titanium gallium silicide Ti₄GaSi (I422) | r2SCAN | mass density: 5.021 g/cm^3 | average distance from each atom to its closest neighbor: 2.600 Å | a-axis length: 6.205 Å | lattice constant c: 4.968 Å | mean distance d_avg of the 15 nearest atoms from the Ti site: 3.012 Å
Ge₄TeSeS₄ (P1) | PBEsol | mass density: 3.228 g/cm^3 | average distance from each atom to its closest neighbor: 2.310 Å | a-axis length: 6.427 Å | cell length b: 6.943 Å | lattice constant c: 8.406 Å | mean interatomic distance between tellurium and its 2 nearest neighbouring atoms: 2.599 Å
Hf₄N₂AsSb (P6̄m2) | r2SCAN | mass density: 12.16 g/cm^3 | average distance from each atom to its closest neighbor: 2.423 Å | a-axis length: 3.428 Å | lattice constant c: 12.60 Å | mean distance d_avg of the 3 nearest atoms from the Hf site: 2.295 Å
lutetium nitride Lu₃N₂ (P3̄m1) | r2SCAN | mass density: 11.19 g/cm^3 | average distance from each atom to its closest neighbor: 2.319 Å | a-axis length: 3.369 Å | lattice constant c: 8.344 Å | first-shell ⟨d⟩ at the Lu site: 2.349 Å
In₃GaS₄Te₂ (P1) | r2SCAN | mass density: 4.411 g/cm^3 | average distance from each atom to its closest neighbor: 2.418 Å | a-axis length: 7.037 Å | cell length b: 7.175 Å | lattice constant c: 7.785 Å | mean interatomic distance between gallium and its 4 nearest neighbouring atoms: 2.389 Å
LiNbPtCd (F-43m) | r2SCAN | mass density: 10.57 g/cm^3 | average distance from each atom to its closest neighbor: 2.749 Å | a-axis length: 6.349 Å | mean distance d_avg of the 8 nearest atoms from the Cd site: 2.749 Å
MgSO₄ (Pmn2₁) | r2SCAN | mass density: 3.148 g/cm^3 | average distance from each atom to its closest neighbor: 1.566 Å | a-axis length: 5.883 Å | cell length b: 4.686 Å | lattice constant c: 4.606 Å | minimum distance from Mg to any other atom: 2.049 Å [observed: MgSO4 (orthorhombic): density = 2.908 g/cm³ (calculated from X-ray cell)]
tantalum fluoride TaF₄ (Fmmm) | r2SCAN+rVV10 | mass density: 6.688 g/cm^3 | average distance from each atom to its closest neighbor: 1.941 Å | a-axis length: 5.735 Å | cell length b: 5.738 Å | lattice constant c: 7.754 Å | mean distance d_avg of the 6 nearest atoms from the Ta site: 1.980 Å
Au-Cu compound AuCu₇ (Fm3̄m) | r2SCAN | mass density: 10.81 g/cm^3 | average distance from each atom to its closest neighbor: 2.593 Å | a-axis length: 7.333 Å | mean distance d_avg of the 12 nearest atoms from the Au site: 2.593 Å
Tl2SCl4IBr (I4mm) | HSE06 | mass density: 4.809 g/cm^3 | average distance from each atom to its closest neighbor: 2.643 Å | a-axis length: 7.247 Å | lattice constant c: 10.38 Å | mean distance d_avg of the 12 nearest atoms from the Tl site: 3.649 Å
Ir₂SbAsTe₂ (Pm) | PBEsol | mass density: 10.72 g/cm^3 | average distance from each atom to its closest neighbor: 2.557 Å | mean interatomic distance between arsenic and its 4 nearest neighbouring atoms: 2.580 Å | mean interatomic distance between antimony and its 4 nearest neighbouring atoms: 2.651 Å
zirconium germanide Zr₂Ge (I4/mcm) | r2SCAN | mass density: 7.047 g/cm^3 | average distance from each atom to its closest neighbor: 2.807 Å | a-axis length: 6.668 Å | lattice constant c: 5.408 Å | mean distance d_avg of the 10 nearest atoms from the Ge site: 2.827 Å
AlGa₃AsSb₃ (Pmm2) | HSE06 | mass density: 5.129 g/cm^3 | average distance from each atom to its closest neighbor: 2.566 Å | a-axis length: 4.265 Å | cell length b: 8.539 Å | lattice constant c: 6.013 Å | mean distance d_avg of the 4 nearest atoms from the Ga site: 2.620 Å
beryllium cadmium selenide BeCdSe₂ (Pmc2₁) | r2SCAN | mass density: 5.178 g/cm^3 | average distance from each atom to its closest neighbor: 2.347 Å | a-axis length: 3.899 Å | cell length b: 7.018 Å | lattice constant c: 6.549 Å | mean distance d_avg of the 4 nearest atoms from the Be site: 2.272 Å
La₂O₂S (Pnnm) | r2SCAN | mass density: 5.707 g/cm^3 | average distance from each atom to its closest neighbor: 2.514 Å | a-axis length: 3.983 Å | cell length b: 12.58 Å | lattice constant c: 3.972 Å | mean distance d_avg of the 4 nearest atoms from the La site: 2.356 Å [observed: La2O2S (P-3m1): density = 5730 kg/m³]
francium cesium potassium iodide Fr₂CsK₃I₆ (C2/m) | r2SCAN | mass density: 3.846 g/cm^3 | average distance from each atom to its closest neighbor: 3.664 Å | a-axis length: 9.104 Å | cell length b: 15.77 Å | lattice constant c: 9.278 Å | β angle of the conventional unit cell: 109.1 degrees
CuGa2AsSeS (C2221) | r2SCAN | mass density: 5.120 g/cm^3 | average distance from each atom to its closest neighbor: 2.349 Å | a-axis length: 5.521 Å | cell length b: 16.58 Å | lattice constant c: 5.514 Å | mean interatomic distance between selenium and its 4 nearest neighbouring atoms: 2.444 Å
Ba2Cd3AgGe4 (C222) | r2SCAN | mass density: 6.846 g/cm^3 | average distance from each atom to its closest neighbor: 2.838 Å | a-axis length: 6.607 Å | cell length b: 11.24 Å | lattice constant c: 6.601 Å | mean distance d_avg of the 4 nearest atoms from the Ag site: 2.769 Å
antiperovskite Ni₃ZnC, biaxially strained by +1.6% in the (001) plane | r2SCAN | mass density: 7.929 g/cm^3 | average distance from each atom to its closest neighbor: 2.026 Å | shortest Zn–neighbor distance in the first coordination shell: 2.646 Å | maximum first-shell Zn–neighbour separation r_max: 2.681 Å | strain perpendicular to the (001) plane: -1.063 %
In₅AlP₄As₂ (P3m1) | r2SCAN | mass density: 4.710 g/cm^3 | average distance from each atom to its closest neighbor: 2.528 Å | a-axis length: 4.170 Å | lattice constant c: 20.48 Å | mean distance d_avg of the 4 nearest atoms from the As site: 2.604 Å
TaGeSi (Fdd2) | r2SCAN | mass density: 10.12 g/cm^3 | average distance from each atom to its closest neighbor: 2.563 Å | a-axis length: 4.863 Å | cell length b: 8.685 Å | lattice constant c: 8.754 Å | mean distance d_avg of the 10 nearest atoms from the Ta site: 2.772 Å
Mn-Ni-Pt compound MnNi₂Pt₉ (P3̄m1) | PBEsol | mass density: 18.83 g/cm^3 | average distance from each atom to its closest neighbor: 2.701 Å | a-axis length: 5.432 Å | lattice constant c: 6.653 Å | mean interatomic distance between manganese and its 12 nearest neighbouring atoms: 2.720 Å | mean interatomic distance between nickel and its 12 nearest neighbouring atoms: 2.714 Å
cadmium mercury beryllium telluride CdHgBe₂Te₄ (P3m1) | HSE06 | mass density: 6.122 g/cm^3 | average distance from each atom to its closest neighbor: 2.579 Å | a-axis length: 4.271 Å | lattice constant c: 14.44 Å | mean distance d_avg of the 4 nearest atoms from the Be site: 2.540 Å
Al₂STe₂ (Imm2) | r2SCAN | mass density: 3.826 g/cm^3 | a-axis length: 4.147 Å | lattice constant c: 5.921 Å
Ge₂AlGa₃O₈ (P1) | r2SCAN | mass density: 4.174 g/cm^3 | average distance from each atom to its closest neighbor: 1.806 Å | a-axis length: 5.050 Å | cell length b: 5.480 Å | lattice constant c: 8.237 Å | mean interatomic distance between gallium and its 4 nearest neighbouring atoms: 1.844 Å
V2TaNbC4 (Pmmm) | r2SCAN | mass density: 8.622 g/cm^3 | average distance from each atom to its closest neighbor: 2.158 Å | a-axis length: 3.072 Å | cell length b: 4.322 Å | lattice constant c: 6.146 Å | mean distance d_avg of the 6 nearest atoms from the V site: 2.169 Å
Na3TeF (Pm-3m), -1.6% biaxial strain in the (001) plane | HSE06 | mass density: 3.559 g/cm^3 | average distance from each atom to its closest neighbor: 2.508 Å | shortest Te–neighbor distance in the first coordination shell: 3.261 Å | maximum first-shell Te–neighbour separation r_max: 3.303 Å | strain perpendicular to the (001) plane: 0.920 %
calcium aluminum cobalt oxide Ca₄AlCo₃O₁₀ (Cm) | r2SCAN | mass density: 4.121 g/cm^3 | average distance from each atom to its closest neighbor: 1.929 Å | a-axis length: 7.522 Å | cell length b: 14.92 Å | lattice constant c: 5.196 Å | β angle of the conventional unit cell: 133.6 degrees
BaSr₂Tl₃S₃Cl₃ (Cm) | r2SCAN+rVV10 | mass density: 5.010 g/cm^3 | average distance from each atom to its closest neighbor: 2.972 Å | a-axis length: 7.488 Å | cell length b: 12.97 Å | lattice constant c: 8.097 Å | β angle of the conventional unit cell: 108.0 degrees
tantalum niobium nitride Ta₅NbN₆ (Imm2) | r2SCAN | mass density: 13.17 g/cm^3 | average distance from each atom to its closest neighbor: 2.086 Å | a-axis length: 5.815 Å | cell length b: 9.014 Å | lattice constant c: 5.204 Å | mean distance d_avg of the 3 nearest atoms from the Nb site: 2.056 Å
Pt-Pd compound PtPd₃ (R3̄m) | r2SCAN | mass density: 14.24 g/cm^3 | average distance from each atom to its closest neighbor: 2.761 Å | a-axis length: 2.761 Å | lattice constant c: 27.25 Å | mean distance d_avg of the 12 nearest atoms from the Pd site: 2.766 Å
copper aluminum oxide CuAlO₂ (R3̄m) | r2SCAN | mass density: 5.513 g/cm^3 | average distance from each atom to its closest neighbor: 2.014 Å | a-axis length: 2.803 Å | lattice constant c: 16.27 Å | mean interatomic distance between copper and its 6 nearest neighbouring atoms: 2.360 Å [observed: density = 5.104 g/cm³ (rhombohedral, X-ray), a = 2.86, c = 16.95 Å (delafossite)]